Calculated properties

compound; case; functional; remark; Gibbs energy of activation Δ‡G for TS1 measured from the isolated reactants (formation of the Si-O bond, 25 °C) [kJ mol⁻¹]; Gibbs free energy of the second transition state (H transfer) relative to the separated reactants at 25 °C [kJ mol⁻¹]; G_rel of the 3rd TS (Si–O bond scission with H transfer, T = 25 °C, zero at isolated reactants) [kJ mol⁻¹]
Si-O bond breaking by acid hydrolysis (H3O⁺, aqueous) in the Si(OH)3-OSi(OH)F2 cluster model of SiO2; 3 further explicit waters, etchant at 1 mol/L, associative path; LC-ωPBE-D3(BJ)/SMD//B3LYP-D4; "this method missed its lab check; in ωB97M-V/SMD it lies below a neighboring minimum, so is no barrier from that side; probably too high, as the hydronium must stay beside the bond"; 71.5; 83.5; 86.3